Simulation summary

[HSE06] Sc2Rh4Zn2B (#139): bulk modulus = 162 GPa
[PBEsol] SnTe (#194), (10-10) surface plane, 11.2 Å thick: surface energy = 0.30 J/m²